## MgGa2SeSTe2 (P1)
HSE06 results
hole effective mass (harmonic mean over directions): 0.362 m_0
mixing energy relative to MgGa2S2Te2 and MgGa2Se2Te2 in the C2 structure: 0.651 meV/atom

## CuIr7 (Fm-3m)
PBEsol results
remark: doubtful
D(E) averaged from about 0.2 eV below to about 0.2 eV above E_F: 1.335 states/eV per atom

## YRu2SiP (I4mm), on the lattice of YFe2SiP
PBEsol+DMFT results
maximum PM-phase persistent d-shell moment: 0.063 μB
maximum instantaneous local moment of a d shell: 1.411 μB
quasiparticle mass enhancement factor m*/m_b: 1.076

## Pd2B (Pnnm), -1.2% biaxial strain in the (100) plane
PBEsol results
lowest optical phonon frequency at Γ (imaginary shown as negative): 98.44 cm^-1

## SrCaS2 (R-3m)
HSE06+BSE results
n at 589 nm including e–h interaction: 2.388

## AlGa2P2Sb (I-4m2), at 1.5 GPa
r2SCAN results
relative volume change: -1.894 %

## ZnTi2La (P4/mmm)
optB88-vdW results
average Fermi velocity: 2.629 10⁵ m/s

## Sc2SrO4 (Fd-3m)
PBEsol results
low-frequency dielectric constant: 20.9